First-principles data

[r²SCAN+D3(BJ)+SOC] rock-salt AgBr, NaCl-type starting structure: vL (polycrystal) = 3.098 km s⁻¹, aggregate shear-wave velocity VS = 1.272 km s⁻¹, Debye temperature (elastic) = 149.4 K [measured: longitudinal speed of sound = 3.06 km/s (low temperature, LA phonon velocity near zone centre), Debye temperature = 137 K (NaCl type, from elastic constants)]
[PET-OMat-S (machine-learned potential)] L12 Au₃Ni (space group Pm3̄m, cubic): vL (polycrystal) = 3.291 km s⁻¹, aggregate shear-wave velocity VS = 1.228 km s⁻¹, Debye temperature (elastic) = 164.1 K
[DFT-PBEsol] Al₅InSb₆ (space group Pmm2, orthorhombic): vL (polycrystal) = 4.427 km s⁻¹, aggregate shear-wave velocity VS = 2.468 km s⁻¹, Debye temperature (elastic) = 263.3 K
[MACE-MPA-0 (machine-learned potential)] B2 LaMg: vL (polycrystal) = 3.976 km s⁻¹, aggregate shear-wave velocity VS = 2.289 km s⁻¹, Debye temperature (elastic) = 240.5 K
[SevenNet-l3i5 (machine-learned potential)] BiPbO₃ (space group Pm3̄m, cubic): vL (polycrystal) = 4.257 km s⁻¹, aggregate shear-wave velocity VS = 2.150 km s⁻¹, Debye temperature (elastic) = 280.9 K
[PET-OMat-S (machine-learned potential)] Heusler InPd₂Sc (space group Fm3̄m, cubic): vL (polycrystal) = 4.310 km s⁻¹, aggregate shear-wave velocity VS = 1.921 km s⁻¹, Debye temperature (elastic) = 246.9 K
[CHGNet 0.3.0 (machine-learned potential)] B2 CoHf (remark: not the ground state): vL (polycrystal) = 3.605 km s⁻¹, aggregate shear-wave velocity VS = 1.161 km s⁻¹, Debye temperature (elastic) = 156.9 K
[DFT-PBEsol] Hf₂CdSrO₆ (space group Fm3̄m, cubic): vL (polycrystal) = 6.094 km s⁻¹, aggregate shear-wave velocity VS = 3.344 km s⁻¹, Debye temperature (elastic) = 465.6 K
[PET-OMat-S (machine-learned potential)] ZnMg₃Se₄ (space group P4̄3m, cubic), at the lattice parameters of ZnCd₃Se₄: vL (polycrystal) = 4.187 km s⁻¹, aggregate shear-wave velocity VS = 2.379 km s⁻¹, Debye temperature (elastic) = 258.6 K
[DFT-r2SCAN] wurtzite SiGe (space group P63mc): vL (polycrystal) = 6.610 km s⁻¹, aggregate shear-wave velocity VS = 4.031 km s⁻¹, Debye temperature (elastic) = 477.4 K
[SevenNet-0 (machine-learned potential)] Li₃Y (space group Fm3̄m, cubic): vL (polycrystal) = 4.259 km s⁻¹, aggregate shear-wave velocity VS = 2.157 km s⁻¹, Debye temperature (elastic) = 250.7 K
[PET-OMAD-S (machine-learned potential)] TiMg₄N₄ (space group P4̄3m, cubic): vL (polycrystal) = 8.771 km s⁻¹, aggregate shear-wave velocity VS = 5.022 km s⁻¹, Debye temperature (elastic) = 717.4 K